Calculated properties

formula; space group; theory; calculated least direct gap [eV]
MoSCl₃; C2/c; HSE06; 2.85